r2SCAN run on Ba₅Sb₂OTe (space group #123) finished: G_VRH = 20.08 GPa, polycrystalline Young's modulus (Hill) = 50.46 GPa, elastic stiffness constant C11 = 68.28 GPa, elastic stiffness constant C12 = 20.29 GPa, elastic stiffness constant C13 = 18.29 GPa
SevenNet-l3i5 (machine-learned potential) run on VCr₂GaB₄ (space group #47) finished: G_VRH = 100.0 GPa, polycrystalline Young's modulus (Hill) = 260.0 GPa, νH = 0.300, polycrystalline P-wave velocity = 7.556 km s⁻¹, polycrystalline transverse sound velocity = 4.041 km s⁻¹, Debye temperature (elastic) = 644.1 K
PET-OMat-S (machine-learned potential) run on Ni₄Pd₃ (space group #139) finished: G_VRH = 66.78 GPa, polycrystalline Young's modulus (Hill) = 178.4 GPa, elastic stiffness constant C11 = 273.5 GPa, elastic stiffness constant C12 = 116.9 GPa, elastic stiffness constant C13 = 160.9 GPa, elastic stiffness constant C33 = 211.5 GPa
r2SCAN run on KBaSb (space group F-43m) finished: G_VRH = 10.09 GPa, polycrystalline Young's modulus (Hill) = 26.00 GPa, elastic stiffness constant C11 = 36.64 GPa, elastic stiffness constant C12 = 12.47 GPa, elastic stiffness constant C44 = 8.94 GPa
PET-OMat-S (machine-learned potential) run on ScCuGe (space group #194) finished: G_VRH = 64.02 GPa, polycrystalline Young's modulus (Hill) = 157.3 GPa, elastic stiffness constant C11 = 224.3 GPa, elastic stiffness constant C12 = 72.14 GPa, elastic stiffness constant C13 = 55.83 GPa, elastic stiffness constant C33 = 110.1 GPa
MACE-MPA-0 (machine-learned potential) run on Sc₃AuO₆ (space group #2) finished: G_VRH = 61.22 GPa, polycrystalline Young's modulus (Hill) = 159.6 GPa, νH = 0.304, polycrystalline P-wave velocity = 6.027 km s⁻¹, polycrystalline transverse sound velocity = 3.200 km s⁻¹, Debye temperature (elastic) = 466.6 K
PET-OMat-S+D3(BJ) (machine-learned potential) run on As₂S₂Se (space group #166) finished: G_VRH = 17.72 GPa, polycrystalline Young's modulus (Hill) = 44.93 GPa, elastic stiffness constant C11 = 80.69 GPa, elastic stiffness constant C12 = 33.11 GPa, elastic stiffness constant C13 = 17.89 GPa, elastic stiffness constant C33 = 31.12 GPa
SevenNet-l3i5 (machine-learned potential) run on Rb₂TiBr₅ (space group #123) finished: G_VRH = 2.80 GPa, polycrystalline Young's modulus (Hill) = 7.66 GPa, elastic stiffness constant C11 = 17.77 GPa, elastic stiffness constant C12 = 2.09 GPa, elastic stiffness constant C13 = 5.39 GPa, elastic stiffness constant C33 = 31.15 GPa
PBEsol run on InAl2Sb3 (space group Imm2) finished: G_VRH = 25.97 GPa, polycrystalline Young's modulus (Hill) = 66.40 GPa, νH = 0.279, theoretical Vickers hardness (Hv, empirical model) = 3.921 GPa, polycrystalline P-wave velocity = 4.209 km s⁻¹
MACE-MPA-0 (machine-learned potential) run on double perovskite Ca₂LaNbO₆ finished: G_VRH = 52.28 GPa, polycrystalline Young's modulus (Hill) = 137.2 GPa, νH = 0.313, polycrystalline P-wave velocity = 6.374 km s⁻¹, polycrystalline transverse sound velocity = 3.328 km s⁻¹, Debye temperature (elastic) = 456.1 K
r2SCAN run on Ba₂CaS₃ (space group #164) finished: G_VRH = 28.75 GPa, polycrystalline Young's modulus (Hill) = 72.11 GPa, elastic stiffness constant C11 = 81.77 GPa, elastic stiffness constant C12 = 28.28 GPa, elastic stiffness constant C13 = 34.28 GPa
PET-OMat-S (machine-learned potential) run on Rh₅MgAl₄ (space group #123) finished: G_VRH = 97.26 GPa, polycrystalline Young's modulus (Hill) = 244.6 GPa, elastic stiffness constant C11 = 304.3 GPa, elastic stiffness constant C12 = 109.0 GPa, elastic stiffness constant C13 = 102.8 GPa, elastic stiffness constant C33 = 275.2 GPa
PET-MAD-S 1.6 (machine-learned potential) run on In₄P (space group #164) finished: G_VRH = 9.86 GPa, polycrystalline Young's modulus (Hill) = 27.49 GPa, elastic stiffness constant C11 = 62.00 GPa, elastic stiffness constant C12 = 36.25 GPa, elastic stiffness constant C13 = 30.21 GPa, elastic stiffness constant C33 = 73.82 GPa
r²SCAN+D3(BJ) run on C₂₃H₁₁F₅Te₂S₂ (space group #2) finished: G_VRH = 4.05 GPa, polycrystalline Young's modulus (Hill) = 10.72 GPa, νH = 0.323
EAM (force field) run on FeCo₂Pd (space group #123) finished: G_VRH = 54.11 GPa, polycrystalline Young's modulus (Hill) = 146.4 GPa, elastic stiffness constant C11 = 200.7 GPa, elastic stiffness constant C12 = 149.2 GPa, elastic stiffness constant C13 = 147.9 GPa, elastic stiffness constant C33 = 200.8 GPa
MACE-MPA-0 (machine-learned potential) run on Mn₂IrCo₂PdGa₂ (space group #42) finished: G_VRH = 62.00 GPa, polycrystalline Young's modulus (Hill) = 167.0 GPa, ω_max(Γ) of the simulation cell = 260.6 1/cm, energy relative to the ordered P4̄m2 structure = 33.19 meV per atom, νH = 0.347, polycrystalline P-wave velocity = 5.058 km s⁻¹
MACE-MPA-0 (machine-learned potential) run on Cu3Ga (space group Pm-3m) finished: G_VRH = 41.48 GPa, polycrystalline Young's modulus (Hill) = 111.9 GPa, elastic stiffness constant C11 = 150.2 GPa, elastic stiffness constant C12 = 110.0 GPa, elastic stiffness constant C44 = 67.09 GPa, νH = 0.349
SevenNet-l3i5 (machine-learned potential) run on CrV2MoN4 (space group P-3m1), P-3m1 order with 9% unlike pairs finished: G_VRH = 124.2 GPa, polycrystalline Young's modulus (Hill) = 328.1 GPa, ω_max(Γ) of the simulation cell = 719.9 1/cm, energy difference ΔE with respect to the P3m1 arrangement having 9% dissimilar-atom pairs = -0.996 meV per atom, νH = 0.321, polycrystalline P-wave velocity = 8.216 km s⁻¹
PBEsol run on ZnGd₃O (space group #166), lattice parameters set to MgGd₃O values finished: G_VRH = 39.52 GPa, polycrystalline Young's modulus (Hill) = 97.17 GPa, elastic stiffness constant C11 = 110.2 GPa, elastic stiffness constant C12 = 33.33 GPa, elastic stiffness constant C13 = 35.85 GPa, elastic stiffness constant C33 = 107.8 GPa
MACE-MPA-0 (machine-learned potential) run on Ag2ZnSnS3Te (space group Cm) finished: G_VRH = 13.44 GPa, polycrystalline Young's modulus (Hill) = 36.52 GPa, νH = 0.358, polycrystalline P-wave velocity = 3.473 km s⁻¹, polycrystalline transverse sound velocity = 1.631 km s⁻¹, Debye temperature (elastic) = 185.4 K
PET-OMat-S (machine-learned potential) run on Y₄Li₂InGa (space group #166) finished: G_VRH = 27.60 GPa, polycrystalline Young's modulus (Hill) = 69.38 GPa, elastic stiffness constant C11 = 90.22 GPa, elastic stiffness constant C12 = 30.63 GPa, elastic stiffness constant C13 = 21.51 GPa, elastic stiffness constant C33 = 100.7 GPa
PET-OMat-S (machine-learned potential) run on CoAg₂CuSn₄ (space group #156) finished: G_VRH = 17.72 GPa, polycrystalline Young's modulus (Hill) = 49.03 GPa, elastic stiffness constant C11 = 88.35 GPa, elastic stiffness constant C12 = 71.25 GPa, elastic stiffness constant C13 = 54.61 GPa, elastic stiffness constant C33 = 93.98 GPa
PET-OMat-S (machine-learned potential) run on NiMo₈ (space group #139) finished: G_VRH = 62.31 GPa, polycrystalline Young's modulus (Hill) = 171.7 GPa, elastic stiffness constant C11 = 316.4 GPa, elastic stiffness constant C12 = 196.7 GPa, elastic stiffness constant C13 = 178.7 GPa, elastic stiffness constant C33 = 360.4 GPa
PET-OMat-S (machine-learned potential) run on CrPd₁₂ (space group #204) (remark: not the ground state) finished: G_VRH = 47.12 GPa, polycrystalline Young's modulus (Hill) = 129.2 GPa, elastic stiffness constant C11 = 245.6 GPa, elastic stiffness constant C12 = 126.4 GPa, elastic stiffness constant C44 = 40.23 GPa, νH = 0.370